DFT results

Task: estimate the DFT (r2SCAN) result for Ca2Ir2Ge2C in C2/m.
Answer: plasma frequency 3.43 eV, rms Fermi velocity 4.44 ×10⁵ m/s, resistivity times mean free path 20.3 ×10⁻¹⁶ Ω m², lowest plasma frequency 2.03 eV, highest plasma frequency 4.33 eV and resistivity times mean free path along best axis 13.1 ×10⁻¹⁶ Ω m²

Q: What does DFT (r2SCAN) give for Fe4Co3 in C2/m?
A: The plasma frequency is 6.74 eV, the rms Fermi velocity is 7.15 ×10⁵ m/s, the resistivity times mean free path is 9.47 ×10⁻¹⁶ Ω m², the lowest plasma frequency is 6.66 eV, the highest plasma frequency is 6.83 eV and the resistivity times mean free path along best axis is 9.13 ×10⁻¹⁶ Ω m².

Task: estimate the DFT (r2SCAN) result for Sc5Hf2Zr5 in P-1.
Answer: plasma frequency 2.14 eV, rms Fermi velocity 1.86 ×10⁵ m/s, resistivity times mean free path 21.9 ×10⁻¹⁶ Ω m², lowest plasma frequency 1.88 eV, highest plasma frequency 2.29 eV and resistivity times mean free path along best axis 18.8 ×10⁻¹⁶ Ω m²

Q: What does r²SCAN+rVV10 give for Ba3Cu2Zn2As4 in P-3m1?
A: The plasma frequency is 0.35 eV, the rms Fermi velocity is 2.39 ×10⁵ m/s, the lowest plasma frequency is 0.15 eV, the highest plasma frequency is 0.42 eV and the resistivity times mean free path along best axis is 801 ×10⁻¹⁶ Ω m².

Task: estimate the DFT (r2SCAN) result for La2YFeSn in P4/mmm.
Answer: plasma frequency 3.68 eV, rms Fermi velocity 5.16 ×10⁵ m/s, resistivity times mean free path 20.6 ×10⁻¹⁶ Ω m², lowest plasma frequency 2.64 eV, highest plasma frequency 4.10 eV and resistivity times mean free path along best axis 17.5 ×10⁻¹⁶ Ω m²

Q: What does DFT (r2SCAN) give for Yb2SnNbO6 in C2/m?
A: The plasma frequency is 0.29 eV, the rms Fermi velocity is 0.17 ×10⁵ m/s, the resistivity times mean free path is 107 ×10⁻¹⁶ Ω m², the lowest plasma frequency is 0.18 eV, the highest plasma frequency is 0.37 eV and the resistivity times mean free path along best axis is 66.6 ×10⁻¹⁶ Ω m².

Q: What does DFT (r2SCAN) give for V2RuB2 in P4/mbm?
A: The plasma frequency is 3.88 eV, the rms Fermi velocity is 2.94 ×10⁵ m/s, the resistivity times mean free path is 10.6 ×10⁻¹⁶ Ω m², the lowest plasma frequency is 3.87 eV, the highest plasma frequency is 3.88 eV and the resistivity times mean free path along best axis is 10.4 ×10⁻¹⁶ Ω m².

Task: estimate the DFT (r2SCAN) result for LaFe2Co2B in Cmm2.
Answer: plasma frequency 1.48 eV, rms Fermi velocity 1.49 ×10⁵ m/s, resistivity times mean free path 40.9 ×10⁻¹⁶ Ω m², lowest plasma frequency 1.03 eV, highest plasma frequency 1.75 eV and resistivity times mean free path along best axis 31.9 ×10⁻¹⁶ Ω m²

Q: What does DFT (r2SCAN) give for Ti6ON in P-31c?
A: The plasma frequency is 2.16 eV, the rms Fermi velocity is 2.27 ×10⁵ m/s, the resistivity times mean free path is 24.4 ×10⁻¹⁶ Ω m², the lowest plasma frequency is 1.56 eV, the highest plasma frequency is 3.02 eV and the resistivity times mean free path along best axis is 12.6 ×10⁻¹⁶ Ω m².

Q: What does DFT (r2SCAN) give for YRuB4 in Pbam?
A: The plasma frequency is 2.77 eV, the rms Fermi velocity is 4.81 ×10⁵ m/s, the resistivity times mean free path is 32.7 ×10⁻¹⁶ Ω m², the lowest plasma frequency is 2.60 eV, the highest plasma frequency is 2.88 eV and the resistivity times mean free path along best axis is 29.2 ×10⁻¹⁶ Ω m².

Task: estimate the DFT (r2SCAN) result for BaAg4Sn6 in P-6m2.
Answer: plasma frequency 4.48 eV, rms Fermi velocity 7.22 ×10⁵ m/s, resistivity times mean free path 18.9 ×10⁻¹⁶ Ω m², lowest plasma frequency 4.32 eV, highest plasma frequency 4.80 eV and resistivity times mean free path along best axis 16.0 ×10⁻¹⁶ Ω m²

Q: What does DFT (r2SCAN) give for BaPd2PtIn4 in R-3m?
A: The plasma frequency is 4.86 eV, the rms Fermi velocity is 7.77 ×10⁵ m/s, the resistivity times mean free path is 17.3 ×10⁻¹⁶ Ω m², the lowest plasma frequency is 2.64 eV, the highest plasma frequency is 5.66 eV and the resistivity times mean free path along best axis is 13.1 ×10⁻¹⁶ Ω m².

Q: What does DFT (r2SCAN) give for Hf5TiIn2 in I4/mmm?
A: The plasma frequency is 3.95 eV, the rms Fermi velocity is 3.98 ×10⁵ m/s, the resistivity times mean free path is 14.3 ×10⁻¹⁶ Ω m², the lowest plasma frequency is 3.45 eV, the highest plasma frequency is 4.18 eV and the resistivity times mean free path along best axis is 12.0 ×10⁻¹⁶ Ω m².

Q: What does DFT (r2SCAN) give for TiMn2Rh3 in Cmmm?
A: The plasma frequency is 3.17 eV, the rms Fermi velocity is 4.91 ×10⁵ m/s, the resistivity times mean free path is 26.8 ×10⁻¹⁶ Ω m², the lowest plasma frequency is 2.91 eV, the highest plasma frequency is 3.49 eV and the resistivity times mean free path along best axis is 22.2 ×10⁻¹⁶ Ω m².

Q: What does DFT (r2SCAN) give for Ta6Mo5Fe in Immm?
A: The plasma frequency is 4.86 eV, the rms Fermi velocity is 5.07 ×10⁵ m/s, the resistivity times mean free path is 11.5 ×10⁻¹⁶ Ω m², the lowest plasma frequency is 4.36 eV, the highest plasma frequency is 5.56 eV and the resistivity times mean free path along best axis is 9.42 ×10⁻¹⁶ Ω m².

Task: estimate the DFT (r2SCAN) result for Ba6Au3O in Cmc21.
Answer: plasma frequency 1.35 eV, rms Fermi velocity 1.82 ×10⁵ m/s, resistivity times mean free path 52.8 ×10⁻¹⁶ Ω m², lowest plasma frequency 1.09 eV, highest plasma frequency 1.55 eV and resistivity times mean free path along best axis 42.8 ×10⁻¹⁶ Ω m²

Q: What does DFT (r2SCAN) give for Y6As5P in C2/m?
A: The plasma frequency is 1.73 eV, the rms Fermi velocity is 6.10 ×10⁵ m/s, the resistivity times mean free path is 102 ×10⁻¹⁶ Ω m², the lowest plasma frequency is 1.73 eV, the highest plasma frequency is 1.74 eV and the resistivity times mean free path along best axis is 101 ×10⁻¹⁶ Ω m².

Task: estimate the DFT (r2SCAN) result for Ca3Pd2Cu7 in R-3m.
Answer: plasma frequency 4.81 eV, rms Fermi velocity 5.98 ×10⁵ m/s, resistivity times mean free path 13.4 ×10⁻¹⁶ Ω m², lowest plasma frequency 4.74 eV, highest plasma frequency 4.85 eV and resistivity times mean free path along best axis 13.4 ×10⁻¹⁶ Ω m²

Q: What does DFT (r2SCAN) give for Ti3PdC in I4/mcm?
A: The plasma frequency is 2.88 eV, the rms Fermi velocity is 3.39 ×10⁵ m/s, the resistivity times mean free path is 20.7 ×10⁻¹⁶ Ω m², the lowest plasma frequency is 2.56 eV, the highest plasma frequency is 3.42 eV and the resistivity times mean free path along best axis is 16.1 ×10⁻¹⁶ Ω m².

Q: What does DFT (r2SCAN) give for La6ZnIn2 in P-62m?
A: The plasma frequency is 2.24 eV, the rms Fermi velocity is 2.70 ×10⁵ m/s, the resistivity times mean free path is 29.9 ×10⁻¹⁶ Ω m², the lowest plasma frequency is 1.64 eV, the highest plasma frequency is 3.11 eV and the resistivity times mean free path along best axis is 17.2 ×10⁻¹⁶ Ω m².

Q: What does DFT (r2SCAN) give for Sc3IrIn3Sn2 in P-62m?
A: The plasma frequency is 2.67 eV, the rms Fermi velocity is 4.48 ×10⁵ m/s, the resistivity times mean free path is 32.0 ×10⁻¹⁶ Ω m², the lowest plasma frequency is 2.64 eV, the highest plasma frequency is 2.73 eV and the resistivity times mean free path along best axis is 26.3 ×10⁻¹⁶ Ω m².

Task: estimate the DFT (r2SCAN) result for SrAu2Sn2 in I4/mmm.
Answer: plasma frequency 5.69 eV, rms Fermi velocity 9.79 ×10⁵ m/s, resistivity times mean free path 15.2 ×10⁻¹⁶ Ω m², lowest plasma frequency 5.49 eV, highest plasma frequency 6.08 eV and resistivity times mean free path along best axis 14.3 ×10⁻¹⁶ Ω m²

Q: What does DFT (r2SCAN) give for BiScOsO6 in P-31c?
A: The plasma frequency is 1.44 eV, the rms Fermi velocity is 1.64 ×10⁵ m/s, the resistivity times mean free path is 42.1 ×10⁻¹⁶ Ω m², the lowest plasma frequency is 1.42 eV, the highest plasma frequency is 1.47 eV and the resistivity times mean free path along best axis is 38.6 ×10⁻¹⁶ Ω m².

Task: estimate the DFT (r2SCAN) result for YNi4As2 in R-3m.
Answer: plasma frequency 3.99 eV, rms Fermi velocity 4.03 ×10⁵ m/s, resistivity times mean free path 12.9 ×10⁻¹⁶ Ω m², lowest plasma frequency 1.99 eV, highest plasma frequency 4.68 eV and resistivity times mean free path along best axis 9.27 ×10⁻¹⁶ Ω m²